orthorhombic NbCaO₃ was studied in r²SCAN, where its crystallographic density D_x equals 4.92 g cm⁻³, its decomposition energy ΔE_d (compound minus competing phases) equals 62 meV per atom, its E_coh per atom equals 6.47 eV/atom and its total DOS at the Fermi energy equals 0.33 per eV per atom.

As measured, Bi2Ti4O11 (C2/c) has a density of 6.1 g/cm³ (single crystal, pycnometric). Bi2Ti4O11 (space group C2/c) was studied in r²SCAN, where its crystallographic density D_x equals 6.24 g cm⁻³, its decomposition energy ΔE_d (compound minus competing phases) equals -5 meV per atom and its E_coh per atom equals 5.96 eV/atom.

Within r2SCAN+U, chromium(II,III) fluoride (Cr₂F₅) (space group C2/c) is found to have a crystallographic density D_x of 3.70 g cm⁻³ and a decomposition energy ΔE_d (compound minus competing phases) of 10 meV per atom.

Within r²SCAN, Na4Hf5O12 (space group P-3m1) is found to have a crystallographic density D_x of 6.68 g cm⁻³, a decomposition energy ΔE_d (compound minus competing phases) of 84 meV per atom and an E_coh per atom of 6.52 eV/atom.

Within r²SCAN, ordered ScMg₀.₅Zn₁.₅ (space group P-3m1) is found to have a crystallographic density D_x of 4.81 g cm⁻³, a decomposition energy ΔE_d (compound minus competing phases) of 6 meV per atom, an E_coh per atom of 2.71 eV/atom and a total DOS at the Fermi energy of 0.54 per eV per atom.

YCo3Ga2 (space group P6/mmm) was studied in r²SCAN, where its crystallographic density D_x equals 7.57 g cm⁻³, its decomposition energy ΔE_d (compound minus competing phases) equals 76 meV per atom, its E_coh per atom equals 4.31 eV/atom and its total DOS at the Fermi energy equals 0.56 per eV per atom.

In₄Sb₂S₉ (space group P-3c1) was studied in r²SCAN, where its crystallographic density D_x equals 4.68 g cm⁻³, its decomposition energy ΔE_d (compound minus competing phases) equals 82 meV per atom and its E_coh per atom equals 3.29 eV/atom.

Within r2SCAN+rVV10, Ruddlesden-Popper Zr₃Ba₄S₁₀ (space group I4/mmm) is found to have a crystallographic density D_x of 4.27 g cm⁻³, a decomposition energy ΔE_d (compound minus competing phases) of 13 meV per atom and an E_coh per atom of 5.57 eV/atom.

When InSmS3 (orthorhombic, Pbam) is measured, the density is 5.04 g/cm³ (X-ray density). Within r²SCAN, InSmS₃ (space group Pmc2₁) is found to have a crystallographic density D_x of 5.14 g cm⁻³ and a decomposition energy ΔE_d (compound minus competing phases) of 19 meV per atom.

Within r²SCAN, Co₁₂Na₂Si₇ (space group P-6) is found to have a crystallographic density D_x of 6.18 g cm⁻³, a decomposition energy ΔE_d (compound minus competing phases) of 127 meV per atom, an E_coh per atom of 4.55 eV/atom and a total DOS at the Fermi energy of 0.43 per eV per atom.

LaReN3 (space group R-3c) was studied in optB86b-vdW, where its crystallographic density D_x equals 9.96 g cm⁻³, its decomposition energy ΔE_d (compound minus competing phases) equals -92 meV per atom and its total DOS at the Fermi energy equals 0.23 per eV per atom.

PdSeO4 (space group C2/c) was studied in r²SCAN, where its crystallographic density D_x equals 4.49 g cm⁻³, its decomposition energy ΔE_d (compound minus competing phases) equals 77 meV per atom and its E_coh per atom equals 3.55 eV/atom.

Within r²SCAN, Sc₂YO₄ (space group Cmcm) is found to have a crystallographic density D_x of 4.86 g cm⁻³, a decomposition energy ΔE_d (compound minus competing phases) of 32 meV per atom, an E_coh per atom of 7.01 eV/atom and a total DOS at the Fermi energy of 0.14 per eV per atom.

Within r2SCAN+rVV10, chalcopyrite BeGeP₂ is found to have a crystallographic density D_x of 3.44 g cm⁻³, a decomposition energy ΔE_d (compound minus competing phases) of -41 meV per atom and an E_coh per atom of 4.10 eV/atom.

Ir₂Y₂Ge (space group C2/c) was studied in r²SCAN, where its crystallographic density D_x equals 10.48 g cm⁻³, its decomposition energy ΔE_d (compound minus competing phases) equals 5 meV per atom, its E_coh per atom equals 6.22 eV/atom and its total DOS at the Fermi energy equals 0.67 per eV per atom.

Within r2SCAN+rVV10, La3AsS6 (space group Cmc21) is found to have a crystallographic density D_x of 4.20 g cm⁻³, a decomposition energy ΔE_d (compound minus competing phases) of 69 meV per atom and an E_coh per atom of 5.32 eV/atom.